{"formula": "face-centered cubic Pt", "xc": "r²SCAN", "electronic DOS in a window of about ±0.4 eV centered on the Fermi energy [states/eV per atom]": 1.367}
{"formula": "rhombohedral ordered Si₀.₅Sn₀.₅", "sg": "R3m", "xc": "GGA-PBEsol", "electronic DOS in a window of about ±0.4 eV centered on the Fermi energy [states/eV per atom]": 0.124}
{"formula": "Pt2SSe2Te", "sg": "P3m1", "case": "Cl substituting for Te, 25% Cl", "xc": "rev-vdW-DF2", "electronic DOS in a window of about ±0.4 eV centered on the Fermi energy [states/eV per atom]": 0.295}
{"formula": "monoclinic NiPdCo₂Ge₄", "sg": "Pm", "case": "Cu_Co center (6-fold site), 12.5% Cu doping", "xc": "r²SCAN", "electronic DOS in a window of about ±0.4 eV centered on the Fermi energy [states/eV per atom]": 0.326}
{"formula": "monoclinic MoTiN", "sg": "C2/c", "xc": "r²SCAN", "electronic DOS in a window of about ±0.4 eV centered on the Fermi energy [states/eV per atom]": 0.544}
{"formula": "Na2SeO", "sg": "P4/mmm", "case": "neutral Se vacancy, 32-atom cell", "xc": "GGA-PBE", "remark": "doubtful: the average over energy may be far from the value at the Fermi level itself, and can even change the other way", "electronic DOS in a window of about ±0.4 eV centered on the Fermi energy [states/eV per atom]": 0.497}
{"formula": "PdIn", "sg": "P4/mmm", "case": "Hg substituting for In, under +1% of biaxial strain in the (001) plane, 6.25% Hg", "xc": "GGA-PBEsol", "remark": "doubtful", "electronic DOS in a window of about ±0.4 eV centered on the Fermi energy [states/eV per atom]": 0.387}
{"formula": "rock-salt TiN", "sg": "Fm3̄m", "case": "B_N center, 1/16 substitution", "xc": "r²SCAN", "electronic DOS in a window of about ±0.4 eV centered on the Fermi energy [states/eV per atom]": 0.397}
{"formula": "Ta2NbGe6", "sg": "C222", "xc": "GGA-PBE", "electronic DOS in a window of about ±0.4 eV centered on the Fermi energy [states/eV per atom]": 0.346, "energy relative to the composition-weighted average of TaGe₂ and NbGe₂ in their P6222 forms [meV/atom]": -1.193}
{"formula": "MoSTe", "sg": "P3m1", "xc": "rev-vdW-DF2", "electronic DOS in a window of about ±0.4 eV centered on the Fermi energy [states/eV per atom]": 0.117}
{"formula": "trigonal Nb₂TaCN₂", "sg": "P3m1", "case": "Mo_Nb center (next to 6 N), 1/8 substitution", "xc": "DFT-LDA", "electronic DOS in a window of about ±0.4 eV centered on the Fermi energy [states/eV per atom]": 0.310}
{"formula": "monoclinic TaHfSe₃Te", "sg": "Pm", "case": "neutral V_Se center (site 3 of 6), 24-site supercell", "xc": "r2SCAN+D3(BJ)", "electronic DOS in a window of about ±0.4 eV centered on the Fermi energy [states/eV per atom]": 0.357}